DFT results

Formula	Symmetry	Method	Closest Ta–S contact distance [Å]	Closest Ta–Se contact distance [Å]
orthorhombic TaSe2S	Cmcm	r2SCAN+rVV10	2.42	2.65